crystal & space group & system & theory & remark & result \\
\hline
CdGe2Na6 & C2/m & (010) slab, 10.4 Å thick film & vdW-DF-cx & doubtful & vacuum work function 2.58 eV \\
Hf4IrZn3 & Pmmm & neutral Hf vacancy (next to 6 Hf, 4 Ir and 4 Zn), 32-atom cell & optB88-vdW & - & electronic density of states near the Fermi level (within about 0.4 eV) 0.544 states/eV per atom \\